Relaxed structures from a DFT study of these cases:
- atomic C on the stepped Ru(10-15) surface; 1.0 C atoms/nm²
- subsurface interstitial C under the stepped Ru(10-15) surface; 1.0 C atoms/nm²
- inward diffusion of C at the stepped Ru(10-15) surface; 1.0 C atoms/nm²
- outward diffusion of C at the stepped Ru(10-15) surface; 1.0 C atoms/nm²
- the transition state for diffusion of C into the stepped Ru(10-15) surface; 1.0 C atoms/nm²

They can include metastable forms, forms that only their symmetry keeps from distorting, and reference structures, such as a clean host or a free molecule. Many lattices were held, and may come from another functional. Learned potentials proposed many of the starting structures, and made any amorphous part.

A slab (1 C and 78 Ru atoms), relaxed in rev-vdW-DF2 with the first 21 atoms held:
79
Lattice="12.5576 0 0 -0.8766 8.0795 0 0 0 23.3" pbc="T T F"
Ru 1.042 0.113 5.5
Ru 0.75 2.806 5.5
Ru 0.458 5.499 5.5
Ru 6.737 2.093 5.634
Ru 6.444 4.787 5.634
Ru 6.152 7.48 5.634
Ru 11.262 1.222 6.303
Ru 10.97 3.915 6.303
Ru 10.678 6.608 6.303
Ru 4.691 0.509 6.437
Ru 4.399 3.202 6.437
Ru 4.107 5.895 6.437
Ru 8.925 2.331 7.106
Ru 8.632 5.024 7.106
Ru 8.34 7.717 7.106
Ru 2.354 1.618 7.24
Ru 2.061 4.311 7.24
Ru 1.769 7.004 7.24
Ru 6.879 0.746 7.909
Ru 6.587 3.439 7.909
Ru 6.295 6.133 7.909
Ru 0.292 0.032 7.953
Ru -0.001 2.721 7.953
Ru -0.293 5.416 7.951
Ru 4.537 1.853 8.663
Ru 4.243 4.546 8.658
Ru 3.952 7.243 8.663
Ru 10.53 1.143 8.799
Ru 10.237 3.835 8.798
Ru 9.944 6.531 8.799
Ru 2.492 0.271 9.494
Ru 2.199 2.962 9.494
Ru 1.907 5.657 9.491
Ru 8.197 2.251 9.623
Ru 7.901 4.945 9.611
Ru 7.612 7.639 9.622
Ru 0.145 1.377 10.267
Ru -0.148 4.07 10.257
Ru -0.44 6.763 10.256
Ru 6.144 0.666 10.428
Ru 5.846 3.358 10.42
Ru 5.553 6.051 10.418
Ru 10.372 2.489 11.098
Ru 10.079 5.181 11.088
Ru 9.789 7.874 11.097
Ru 3.797 1.773 11.224
Ru 3.504 4.467 11.22
Ru 3.213 7.157 11.222
Ru 8.33 0.904 11.904
Ru 8.035 3.601 11.886
Ru 7.741 6.283 11.886
Ru 1.756 0.192 12.026
Ru 1.464 2.878 12.026
Ru 1.167 5.575 12.006
Ru 6.003 2.017 12.698
Ru 5.715 4.707 12.692
Ru 5.425 7.397 12.695
Ru 12.007 1.302 12.824
Ru 11.693 3.999 12.831
Ru 11.401 6.684 12.83
Ru 3.931 0.428 13.526
Ru 3.64 3.114 13.524
Ru 3.346 5.808 13.519
Ru 9.353 5.102 13.623
Ru 9.612 2.427 13.7
Ru 9.033 7.772 13.699
Ru 1.598 1.534 14.247
Ru 1.313 4.248 14.223
Ru 1.026 6.901 14.221
Ru 7.524 0.814 14.375
Ru 7.256 3.515 14.36
Ru 6.962 6.201 14.36
C 10.641 1.155 14.911
Ru 11.928 2.696 15.046
Ru 11.614 5.35 14.972
Ru 11.351 8.003 15.047
Ru 5.316 1.94 15.119
Ru 5.027 4.63 15.113
Ru 4.73 7.318 15.114

A slab (1 C and 78 Ru atoms), relaxed in rev-vdW-DF2 with the first 21 atoms held:
79
Lattice="12.5576 0 0 -0.8766 8.0795 0 0 0 23.3" pbc="T T F"
Ru 1.042 0.113 5.5
Ru 0.75 2.806 5.5
Ru 0.458 5.499 5.5
Ru 6.737 2.093 5.634
Ru 6.444 4.787 5.634
Ru 6.152 7.48 5.634
Ru 11.262 1.222 6.303
Ru 10.97 3.915 6.303
Ru 10.678 6.608 6.303
Ru 4.691 0.509 6.437
Ru 4.399 3.202 6.437
Ru 4.107 5.895 6.437
Ru 8.925 2.331 7.106
Ru 8.632 5.024 7.106
Ru 8.34 7.717 7.106
Ru 2.354 1.618 7.24
Ru 2.061 4.311 7.24
Ru 1.769 7.004 7.24
Ru 6.879 0.746 7.909
Ru 6.587 3.439 7.909
Ru 6.295 6.133 7.909
Ru -0.293 5.416 7.944
Ru 0.293 0.033 7.955
Ru 0 2.72 7.955
Ru 4.536 1.855 8.66
Ru 4.243 4.546 8.657
Ru 3.95 7.241 8.659
Ru 10.526 1.143 8.792
Ru 10.233 3.836 8.795
Ru 9.941 6.529 8.796
Ru 2.491 0.27 9.496
Ru 2.198 2.962 9.497
Ru 1.91 5.656 9.492
Ru 8.197 2.255 9.616
Ru 7.902 4.944 9.615
Ru 7.614 7.635 9.616
Ru -0.147 4.065 10.235
Ru -0.441 6.768 10.235
Ru 0.145 1.376 10.263
Ru 6.138 0.665 10.423
Ru 5.852 3.36 10.427
Ru 5.558 6.05 10.425
Ru 10.378 2.487 11.101
Ru 10.087 5.182 11.101
Ru 9.794 7.876 11.101
Ru 3.791 1.772 11.225
Ru 3.509 4.463 11.227
Ru 3.215 7.163 11.228
Ru 8.326 0.904 11.874
Ru 8.054 3.594 11.905
Ru 7.759 6.294 11.903
Ru 1.754 0.193 12.034
Ru 1.461 2.877 12.035
Ru 1.165 5.573 12.017
Ru 6.009 2.014 12.689
Ru 5.723 4.708 12.69
Ru 5.433 7.398 12.685
Ru 11.975 1.3 12.836
Ru 11.695 4.006 12.814
Ru 11.405 6.676 12.815
Ru 3.92 0.421 13.535
Ru 3.628 3.12 13.534
Ru 3.341 5.808 13.526
Ru 9.348 5.101 13.644
Ru 9.603 2.4 13.656
Ru 9.02 7.793 13.653
Ru 1.32 4.274 14.214
Ru 1.039 6.875 14.214
Ru 1.663 1.54 14.279
Ru 7.561 0.82 14.361
Ru 7.264 3.509 14.362
Ru 6.971 6.205 14.359
Ru 11.699 2.749 15.04
Ru 11.675 5.354 14.984
Ru 11.14 7.902 15.04
Ru 5.317 1.936 15.11
Ru 5.033 4.631 15.115
Ru 4.739 7.322 15.108
C 0.343 1.399 15.685

A slab (1 C and 78 Ru atoms), relaxed in rev-vdW-DF2 with the first 21 atoms held:
79
Lattice="12.5576 0 0 -0.8766 8.0795 0 0 0 23.3" pbc="T T F"
Ru 1.042 0.113 5.5
Ru 0.75 2.806 5.5
Ru 0.458 5.499 5.5
Ru 6.737 2.093 5.634
Ru 6.444 4.787 5.634
Ru 6.152 7.48 5.634
Ru 11.262 1.222 6.303
Ru 10.97 3.915 6.303
Ru 10.678 6.608 6.303
Ru 4.691 0.509 6.437
Ru 4.399 3.202 6.437
Ru 4.107 5.895 6.437
Ru 8.925 2.331 7.106
Ru 8.632 5.024 7.106
Ru 8.34 7.717 7.106
Ru 2.354 1.618 7.24
Ru 2.061 4.311 7.24
Ru 1.769 7.004 7.24
Ru 6.879 0.746 7.909
Ru 6.587 3.439 7.909
Ru 6.295 6.133 7.909
Ru 0.294 0.033 7.949
Ru 0.001 2.723 7.947
Ru -0.289 5.416 7.95
Ru 4.54 1.854 8.663
Ru 4.248 4.549 8.663
Ru 3.953 7.241 8.658
Ru 10.53 1.145 8.789
Ru 10.238 3.837 8.79
Ru 9.944 6.529 8.789
Ru 2.499 0.273 9.492
Ru 2.209 2.964 9.497
Ru 1.916 5.656 9.492
Ru 8.197 2.249 9.614
Ru 7.903 4.948 9.614
Ru 7.599 7.638 9.605
Ru -0.441 6.766 10.243
Ru 0.149 1.378 10.252
Ru -0.147 4.069 10.252
Ru 6.143 0.667 10.44
Ru 5.852 3.36 10.435
Ru 5.558 6.052 10.439
Ru 10.381 2.495 11.085
Ru 10.087 5.177 11.084
Ru 9.782 7.876 11.08
Ru 3.797 1.785 11.23
Ru 3.507 4.457 11.229
Ru 3.215 7.161 11.229
Ru 8.345 0.904 11.909
Ru 8.05 3.599 11.887
Ru 7.761 6.294 11.91
Ru 1.741 0.187 12.01
Ru 1.471 2.885 12.023
Ru 1.156 5.576 12.01
Ru 6.007 2.011 12.711
Ru 5.715 4.714 12.711
Ru 5.437 7.403 12.7
Ru 11.982 1.305 12.812
Ru 11.701 3.994 12.809
Ru 11.397 6.692 12.81
Ru 3.875 0.483 13.527
Ru 3.304 5.746 13.526
Ru 9.632 2.405 13.644
Ru 3.663 3.123 13.585
Ru 9.342 5.106 13.638
Ru 9.072 7.799 13.615
Ru 1.554 1.537 14.236
Ru 1.262 4.221 14.239
Ru 0.939 6.914 14.227
Ru 7.31 3.519 14.347
Ru 7.646 0.898 14.383
Ru 7.078 6.152 14.383
C 4.165 7.264 14.434
Ru 11.861 2.652 14.967
Ru 11.571 5.342 14.963
Ru 11.287 8.046 14.966
Ru 5.395 1.987 15.166
Ru 5.112 4.606 15.166
Ru 5.401 7.397 15.784

A slab (1 C and 78 Ru atoms), relaxed in rev-vdW-DF2 with the first 21 atoms held:
79
Lattice="12.5576 0 0 -0.8766 8.0795 0 0 0 23.3" pbc="T T F"
Ru 1.042 0.113 5.5
Ru 0.75 2.806 5.5
Ru 0.458 5.499 5.5
Ru 6.737 2.093 5.634
Ru 6.444 4.787 5.634
Ru 6.152 7.48 5.634
Ru 11.262 1.222 6.303
Ru 10.97 3.915 6.303
Ru 10.678 6.608 6.303
Ru 4.691 0.509 6.437
Ru 4.399 3.202 6.437
Ru 4.107 5.895 6.437
Ru 8.925 2.331 7.106
Ru 8.632 5.024 7.106
Ru 8.34 7.717 7.106
Ru 2.354 1.618 7.24
Ru 2.061 4.311 7.24
Ru 1.769 7.004 7.24
Ru 6.879 0.746 7.909
Ru 6.587 3.439 7.909
Ru 6.295 6.133 7.909
Ru 0.294 0.03 7.943
Ru 0.002 2.724 7.945
Ru -0.292 5.417 7.946
Ru 4.539 1.856 8.664
Ru 4.253 4.549 8.671
Ru 3.955 7.24 8.664
Ru 10.529 1.143 8.788
Ru 10.235 3.837 8.792
Ru 9.945 6.53 8.792
Ru 2.499 0.27 9.503
Ru 2.204 2.961 9.493
Ru 1.914 5.66 9.491
Ru 8.197 2.249 9.616
Ru 7.902 4.946 9.62
Ru 7.611 7.642 9.616
Ru 0.144 1.376 10.248
Ru -0.151 4.071 10.246
Ru -0.441 6.765 10.248
Ru 6.146 0.667 10.437
Ru 5.854 3.354 10.424
Ru 5.559 6.059 10.423
Ru 10.381 2.49 11.087
Ru 10.082 5.184 11.091
Ru 9.798 7.875 11.088
Ru 3.791 1.781 11.229
Ru 3.497 4.466 11.218
Ru 3.208 7.15 11.229
Ru 8.338 0.905 11.917
Ru 8.044 3.597 11.912
Ru 7.75 6.295 11.912
Ru 1.744 0.188 12.014
Ru 1.451 2.885 12.011
Ru 1.162 5.572 12.01
Ru 6.007 2.045 12.7
Ru 5.746 4.713 12.68
Ru 5.43 7.372 12.698
Ru 11.988 1.304 12.814
Ru 11.7 4 12.806
Ru 11.412 6.689 12.807
Ru 3.872 0.419 13.531
Ru 3.591 3.122 13.525
Ru 3.303 5.801 13.523
Ru 9.638 2.42 13.631
Ru 9.058 7.787 13.637
Ru 9.323 5.1 13.662
Ru 1.57 1.534 14.23
Ru 1.259 4.221 14.233
Ru 0.987 6.917 14.233
C 5.878 0.636 14.31
Ru 7.311 3.558 14.391
Ru 7.028 6.175 14.392
Ru 7.828 0.851 14.479
Ru 11.863 2.659 14.963
Ru 11.566 5.346 14.958
Ru 11.284 8.033 14.963
Ru 5.051 4.635 15.065
Ru 5.12 2.131 15.279
Ru 4.581 7.095 15.281

A slab (1 C and 78 Ru atoms), relaxed in rev-vdW-DF2 with the first 21 atoms held:
79
Lattice="12.5576 0 0 -0.8766 8.0795 0 0 0 23.3" pbc="T T F"
Ru 1.042 0.113 5.5
Ru 0.75 2.806 5.5
Ru 0.458 5.499 5.5
Ru 6.737 2.093 5.634
Ru 6.444 4.787 5.634
Ru 6.152 7.48 5.634
Ru 11.262 1.222 6.303
Ru 10.97 3.915 6.303
Ru 10.678 6.608 6.303
Ru 4.691 0.509 6.437
Ru 4.399 3.202 6.437
Ru 4.107 5.895 6.437
Ru 8.925 2.331 7.106
Ru 8.632 5.024 7.106
Ru 8.34 7.717 7.106
Ru 2.354 1.618 7.24
Ru 2.061 4.311 7.24
Ru 1.769 7.004 7.24
Ru 6.879 0.746 7.909
Ru 6.587 3.439 7.909
Ru 6.295 6.133 7.909
Ru 0.291 0.027 7.948
Ru -0.001 2.725 7.947
Ru -0.293 5.416 7.953
Ru 4.529 1.857 8.663
Ru 4.243 4.547 8.658
Ru 3.947 7.236 8.662
Ru 10.526 1.144 8.796
Ru 10.226 3.839 8.786
Ru 9.934 6.526 8.789
Ru 2.493 0.265 9.492
Ru 2.2 2.966 9.492
Ru 1.911 5.656 9.494
Ru 8.191 2.26 9.619
Ru 7.891 4.943 9.617
Ru 7.608 7.629 9.619
Ru 0.164 1.379 10.236
Ru -0.155 4.066 10.26
Ru -0.445 6.764 10.259
Ru 6.098 0.662 10.392
Ru 5.842 3.359 10.42
Ru 5.552 6.048 10.421
Ru 10.379 2.503 11.09
Ru 10.08 5.18 11.091
Ru 9.797 7.859 11.094
Ru 3.794 1.772 11.229
Ru 3.507 4.466 11.227
Ru 3.215 7.154 11.229
Ru 8.251 0.894 11.871
Ru 8.034 3.601 11.92
Ru 7.743 6.283 11.917
Ru 1.758 0.185 12.02
Ru 1.465 2.883 12.02
Ru 1.163 5.573 12.022
C 10.071 1.1 12.691
Ru 6.01 2.002 12.703
Ru 5.703 4.705 12.712
Ru 5.426 7.409 12.703
Ru 12.095 1.312 12.814
Ru 11.703 4.019 12.844
Ru 11.418 6.666 12.842
Ru 3.924 0.421 13.529
Ru 3.635 3.119 13.528
Ru 3.341 5.803 13.525
Ru 9.371 5.105 13.594
Ru 9.599 2.53 13.969
Ru 9.044 7.67 13.959
Ru 1.293 4.228 14.248
Ru 1 6.913 14.25
Ru 1.589 1.527 14.268
Ru 7.518 0.811 14.431
Ru 7.24 3.496 14.388
Ru 6.948 6.213 14.387
Ru 11.908 2.679 15.011
Ru 11.62 5.348 15.009
Ru 11.33 8.017 15.009
Ru 5.303 1.943 15.122
Ru 5.005 4.625 15.132
Ru 4.716 7.307 15.119

A slab (1 C and 78 Ru atoms), relaxed in rev-vdW-DF2 with the first 21 atoms held:
79
Lattice="12.5576 0 0 -0.8766 8.0795 0 0 0 23.3" pbc="T T F"
Ru 1.042 0.113 5.5
Ru 0.75 2.806 5.5
Ru 0.458 5.499 5.5
Ru 6.737 2.093 5.634
Ru 6.444 4.787 5.634
Ru 6.152 7.48 5.634
Ru 11.262 1.222 6.303
Ru 10.97 3.915 6.303
Ru 10.678 6.608 6.303
Ru 4.691 0.509 6.437
Ru 4.399 3.202 6.437
Ru 4.107 5.895 6.437
Ru 8.925 2.331 7.106
Ru 8.632 5.024 7.106
Ru 8.34 7.717 7.106
Ru 2.354 1.618 7.24
Ru 2.061 4.311 7.24
Ru 1.769 7.004 7.24
Ru 6.879 0.746 7.909
Ru 6.587 3.439 7.909
Ru 6.295 6.133 7.909
Ru 0.276 0.029 7.945
Ru -0.005 2.725 7.958
Ru -0.298 5.414 7.957
Ru 4.562 1.941 8.649
Ru 3.995 7.163 8.649
Ru 4.249 4.549 8.689
Ru 10.529 1.145 8.804
Ru 10.241 3.839 8.803
Ru 9.949 6.527 8.801
Ru 2.384 0.259 9.513
Ru 2.176 2.99 9.503
Ru 1.892 5.626 9.505
Ru 8.191 2.251 9.625
Ru 7.903 4.946 9.624
Ru 7.606 7.64 9.627
C 4.313 0.468 10.021
Ru 0.142 1.376 10.272
Ru -0.16 4.07 10.28
Ru -0.442 6.765 10.271
Ru 6.264 0.681 10.453
Ru 5.875 3.396 10.464
Ru 5.589 6.025 10.464
Ru 10.358 2.492 11.11
Ru 10.066 5.178 11.108
Ru 9.781 7.873 11.106
Ru 3.748 1.863 11.333
Ru 3.484 4.464 11.265
Ru 3.184 7.065 11.334
Ru 8.365 0.908 11.946
Ru 8.053 3.603 11.928
Ru 7.761 6.29 11.93
Ru 1.451 2.881 12.043
Ru 1.16 5.577 12.044
Ru 1.713 0.186 12.072
Ru 6.015 2.021 12.742
Ru 5.711 4.708 12.74
Ru 5.432 7.398 12.742
Ru 11.972 1.307 12.847
Ru 11.39 6.687 12.846
Ru 11.666 3.994 12.851
Ru 3.915 0.427 13.608
Ru 3.624 3.127 13.628
Ru 3.333 5.805 13.629
Ru 9.626 2.416 13.679
Ru 9.33 5.101 13.676
Ru 9.045 7.789 13.676
Ru 1.554 1.537 14.272
Ru 1.248 4.223 14.266
Ru 0.969 6.913 14.274
Ru 7.572 0.822 14.4
Ru 7.276 3.516 14.394
Ru 6.986 6.209 14.394
Ru 11.868 2.653 15.002
Ru 11.569 5.348 15
Ru 11.287 8.043 14.996
Ru 5.341 1.94 15.163
Ru 5.056 4.635 15.17
Ru 4.756 7.329 15.162

A slab (1 C and 78 Ru atoms), relaxed in rev-vdW-DF2 with the first 21 atoms held:
79
Lattice="12.5576 0 0 -0.8766 8.0795 0 0 0 23.3" pbc="T T F"
Ru 1.042 0.113 5.5
Ru 0.75 2.806 5.5
Ru 0.458 5.499 5.5
Ru 6.737 2.093 5.634
Ru 6.444 4.787 5.634
Ru 6.152 7.48 5.634
Ru 11.262 1.222 6.303
Ru 10.97 3.915 6.303
Ru 10.678 6.608 6.303
Ru 4.691 0.509 6.437
Ru 4.399 3.202 6.437
Ru 4.107 5.895 6.437
Ru 8.925 2.331 7.106
Ru 8.632 5.024 7.106
Ru 8.34 7.717 7.106
Ru 2.354 1.618 7.24
Ru 2.061 4.311 7.24
Ru 1.769 7.004 7.24
Ru 6.879 0.746 7.909
Ru 6.587 3.439 7.909
Ru 6.295 6.133 7.909
Ru 0.292 0.03 7.954
Ru 0.003 2.725 7.951
Ru -0.289 5.415 7.951
Ru 4.519 1.86 8.654
Ru 4.229 4.539 8.654
Ru 3.937 7.239 8.658
Ru 10.531 1.142 8.803
Ru 10.243 3.837 8.797
Ru 9.948 6.532 8.802
Ru 2.485 0.271 9.497
Ru 2.202 2.962 9.504
Ru 1.903 5.656 9.497
Ru 8.199 2.279 9.608
Ru 7.913 4.921 9.608
Ru 7.687 7.647 9.58
Ru 0.144 1.382 10.268
Ru -0.135 4.072 10.259
Ru -0.437 6.757 10.269
Ru 6.077 0.74 10.439
Ru 5.848 3.359 10.441
Ru 5.51 5.967 10.44
Ru 10.373 2.493 11.111
Ru 10.082 5.178 11.112
Ru 9.833 7.88 11.112
Ru 3.786 1.766 11.241
Ru 3.492 4.471 11.243
Ru 3.155 7.155 11.243
C 6.521 7.519 11.221
Ru 8.041 3.599 11.919
Ru 1.741 0.193 12.035
Ru 8.414 1.006 11.951
Ru 1.443 2.881 12.036
Ru 1.161 5.567 12.035
Ru 7.851 6.209 11.952
Ru 5.982 2.042 12.744
Ru 5.695 4.675 12.745
Ru 11.977 1.303 12.846
Ru 11.689 3.997 12.84
Ru 11.398 6.689 12.846
Ru 5.278 7.387 12.799
Ru 3.915 0.42 13.558
Ru 3.62 3.118 13.56
Ru 3.331 5.816 13.556
Ru 9.632 2.422 13.73
Ru 9.345 5.089 13.729
Ru 9.056 7.797 13.703
Ru 1.549 1.535 14.261
Ru 1.262 4.214 14.261
Ru 0.976 6.919 14.257
Ru 7.549 0.829 14.41
Ru 7.268 3.513 14.408
Ru 6.965 6.196 14.41
Ru 11.873 2.652 14.997
Ru 11.586 5.353 14.995
Ru 11.303 8.039 14.996
Ru 5.316 1.943 15.155
Ru 5.024 4.626 15.156
Ru 4.777 7.329 15.208

A slab (1 C and 78 Ru atoms), relaxed in rev-vdW-DF2 with the first 21 atoms held:
79
Lattice="12.5576 0 0 -0.8766 8.0795 0 0 0 23.3" pbc="T T F"
Ru 1.042 0.113 5.5
Ru 0.75 2.806 5.5
Ru 0.458 5.499 5.5
Ru 6.737 2.093 5.634
Ru 6.444 4.787 5.634
Ru 6.152 7.48 5.634
Ru 11.262 1.222 6.303
Ru 10.97 3.915 6.303
Ru 10.678 6.608 6.303
Ru 4.691 0.509 6.437
Ru 4.399 3.202 6.437
Ru 4.107 5.895 6.437
Ru 8.925 2.331 7.106
Ru 8.632 5.024 7.106
Ru 8.34 7.717 7.106
Ru 2.354 1.618 7.24
Ru 2.061 4.311 7.24
Ru 1.769 7.004 7.24
Ru 6.879 0.746 7.909
Ru 6.587 3.439 7.909
Ru 6.295 6.133 7.909
Ru 0.288 0.04 7.934
Ru -0.002 2.714 7.934
Ru -0.29 5.417 7.944
Ru 4.552 1.856 8.663
Ru 4.247 4.543 8.663
Ru 3.954 7.245 8.663
Ru 10.528 1.142 8.795
Ru 10.232 3.83 8.795
Ru 9.938 6.534 8.795
Ru 2.499 0.267 9.501
Ru 2.206 2.967 9.501
Ru 1.942 5.659 9.479
Ru 8.184 2.249 9.616
Ru 7.877 4.942 9.607
Ru 7.599 7.638 9.615
Ru -0.096 3.995 10.222
Ru -0.404 6.85 10.221
Ru 0.153 1.378 10.274
Ru 6.151 0.667 10.436
Ru 5.86 3.357 10.438
Ru 5.562 6.054 10.44
Ru 10.347 2.452 11.093
Ru 9.965 5.168 11.116
Ru 9.753 7.902 11.093
Ru 3.805 1.775 11.237
Ru 3.503 4.469 11.242
Ru 3.21 7.154 11.243
C 11.907 5.38 11.557
Ru 8.326 0.902 11.922
Ru 8.049 3.606 11.927
Ru 7.757 6.284 11.926
Ru 1.77 0.219 12.047
Ru 1.484 2.857 12.047
Ru 1.284 5.588 12.057
Ru 5.996 2.009 12.712
Ru 5.712 4.705 12.714
Ru 5.41 7.403 12.715
Ru 11.973 1.299 12.872
Ru 11.652 3.884 12.901
Ru 11.338 6.784 12.902
Ru 3.94 0.427 13.548
Ru 9.631 2.394 13.647
Ru 3.644 3.12 13.551
Ru 3.366 5.814 13.595
Ru 9.041 7.806 13.649
Ru 9.304 5.098 13.733
Ru 1.596 1.532 14.27
Ru 1.289 4.213 14.278
Ru 0.994 6.929 14.278
Ru 7.53 0.817 14.389
Ru 7.262 3.509 14.382
Ru 6.969 6.205 14.384
Ru 11.594 5.346 15.019
Ru 5.32 1.943 15.141
Ru 11.939 2.646 15.059
Ru 5.046 4.63 15.145
Ru 11.353 8.055 15.059
Ru 4.749 7.326 15.151

A slab (1 C and 78 Ru atoms), relaxed in rev-vdW-DF2 with the first 21 atoms held:
79
Lattice="12.5576 0 0 -0.8766 8.0795 0 0 0 23.3" pbc="T T F"
Ru 1.042 0.113 5.5
Ru 0.75 2.806 5.5
Ru 0.458 5.499 5.5
Ru 6.737 2.093 5.634
Ru 6.444 4.787 5.634
Ru 6.152 7.48 5.634
Ru 11.262 1.222 6.303
Ru 10.97 3.915 6.303
Ru 10.678 6.608 6.303
Ru 4.691 0.509 6.437
Ru 4.399 3.202 6.437
Ru 4.107 5.895 6.437
Ru 8.925 2.331 7.106
Ru 8.632 5.024 7.106
Ru 8.34 7.717 7.106
Ru 2.354 1.618 7.24
Ru 2.061 4.311 7.24
Ru 1.769 7.004 7.24
Ru 6.879 0.746 7.909
Ru 6.587 3.439 7.909
Ru 6.295 6.133 7.909
Ru 0.29 0.029 7.949
Ru -0.003 2.724 7.949
Ru -0.291 5.417 7.954
Ru 4.539 1.854 8.656
Ru 4.243 4.548 8.658
Ru 3.951 7.24 8.657
Ru 10.53 1.143 8.803
Ru 10.24 3.833 8.8
Ru 9.947 6.532 8.8
Ru 2.491 0.272 9.488
Ru 2.2 2.96 9.488
Ru 1.902 5.656 9.489
Ru 8.194 2.25 9.614
Ru 7.903 4.945 9.613
Ru 7.611 7.639 9.615
Ru 0.154 1.377 10.256
Ru -0.14 4.07 10.257
Ru -0.432 6.765 10.257
Ru 6.149 0.664 10.421
Ru 5.85 3.358 10.421
Ru 5.56 6.053 10.423
Ru 10.368 2.485 11.084
Ru 10.074 5.181 11.093
Ru 9.783 7.874 11.085
Ru 3.807 1.773 11.214
Ru 3.503 4.47 11.226
Ru 3.212 7.154 11.225
Ru 8.347 0.904 11.907
Ru 8.038 3.594 11.888
Ru 7.744 6.293 11.893
Ru 1.758 0.182 12.025
Ru 1.464 2.887 12.023
Ru 1.187 5.577 12.016
Ru 6.02 2.011 12.685
Ru 5.714 4.704 12.691
Ru 5.418 7.403 12.696
Ru 11.964 1.297 12.834
Ru 11.676 3.952 12.823
Ru 11.376 6.723 12.827
Ru 3.948 0.427 13.491
Ru 3.657 3.115 13.491
Ru 3.373 5.813 13.532
Ru 9.64 2.411 13.642
Ru 9.055 7.79 13.642
Ru 9.257 5.09 13.656
C 0.088 5.457 13.97
Ru 1.535 1.527 14.233
Ru 7.548 0.817 14.369
Ru 7.265 3.508 14.362
Ru 1.454 4.089 14.362
Ru 6.97 6.206 14.365
Ru 1.127 7.086 14.363
Ru 12.144 0.018 15.032
Ru 11.866 2.587 15.03
Ru 5.326 1.936 15.104
Ru 5.026 4.624 15.114
Ru 4.732 7.327 15.12
Ru 11.167 5.291 15.153

A slab (1 C and 78 Ru atoms), relaxed in rev-vdW-DF2 with the first 21 atoms held:
79
Lattice="12.5576 0 0 -0.8766 8.0795 0 0 0 23.3" pbc="T T F"
Ru 1.042 0.113 5.5
Ru 0.75 2.806 5.5
Ru 0.458 5.499 5.5
Ru 6.737 2.093 5.634
Ru 6.444 4.787 5.634
Ru 6.152 7.48 5.634
Ru 11.262 1.222 6.303
Ru 10.97 3.915 6.303
Ru 10.678 6.608 6.303
Ru 4.691 0.509 6.437
Ru 4.399 3.202 6.437
Ru 4.107 5.895 6.437
Ru 8.925 2.331 7.106
Ru 8.632 5.024 7.106
Ru 8.34 7.717 7.106
Ru 2.354 1.618 7.24
Ru 2.061 4.311 7.24
Ru 1.769 7.004 7.24
Ru 6.879 0.746 7.909
Ru 6.587 3.439 7.909
Ru 6.295 6.133 7.909
Ru 0.293 0.032 7.949
Ru 0.001 2.721 7.948
Ru -0.294 5.417 7.95
Ru 4.536 1.854 8.658
Ru 4.247 4.549 8.661
Ru 3.955 7.24 8.66
Ru 10.532 1.143 8.791
Ru 10.239 3.838 8.799
Ru 9.949 6.53 8.799
Ru 2.495 0.272 9.498
Ru 2.203 2.962 9.497
Ru 1.907 5.657 9.489
Ru 8.191 2.252 9.613
Ru 7.902 4.944 9.611
Ru 7.608 7.64 9.61
Ru 0.154 1.38 10.269
Ru -0.14 4.072 10.251
Ru -0.435 6.764 10.253
Ru 6.148 0.671 10.429
Ru 5.855 3.356 10.429
Ru 5.563 6.053 10.434
Ru 10.369 2.491 11.083
Ru 10.077 5.182 11.092
Ru 9.782 7.874 11.083
Ru 3.802 1.774 11.226
Ru 3.499 4.478 11.213
Ru 3.21 7.149 11.214
Ru 8.342 0.906 11.903
Ru 8.049 3.599 11.898
Ru 7.77 6.293 11.891
Ru 1.745 0.191 12.024
Ru 1.453 2.883 12.024
Ru 1.176 5.577 12.023
Ru 6.015 2.016 12.72
Ru 5.711 4.702 12.704
Ru 5.419 7.408 12.704
Ru 11.957 1.3 12.788
Ru 11.69 3.989 12.817
Ru 11.394 6.698 12.818
Ru 3.946 0.391 13.515
Ru 3.648 3.162 13.514
Ru 3.359 5.814 13.532
Ru 9.336 5.103 13.644
Ru 9.051 7.793 13.647
Ru 9.628 2.41 13.651
Ru 1.251 4.259 14.24
Ru 0.967 6.882 14.239
Ru 1.61 1.54 14.347
Ru 7.582 0.815 14.364
Ru 7.295 3.526 14.36
Ru 6.985 6.208 14.356
Ru 11.889 2.647 14.958
Ru 11.566 5.347 14.966
Ru 11.306 8.051 14.961
C 3.411 1.733 15.061
Ru 5.071 4.679 15.137
Ru 4.785 7.29 15.138
Ru 5.329 1.942 15.208
